Compound & Space group & Functional & Remark & Ag$_3$VS$_3$Se–Li$_3$VS$_3$Se mixing energy (R3m endmembers as reference) [meV/atom] \\
\hline
Li2AgVS3Se & Cm & hybrid DFT (HSE06) & doubtful: it includes the strain energy of another functional's geometry & -12.74 \\
Ag2 Li1 S3 Se1 V1 & Cm, no. 8 & hybrid DFT (HSE06) & doubtful: it includes the strain energy of another functional's geometry & -12.52 \\
Ag1 Li5 S6 Se2 V2 & Cm, no. 8 & hybrid DFT (HSE06) & doubtful: it includes the strain energy of another functional's geometry & -6.398 \\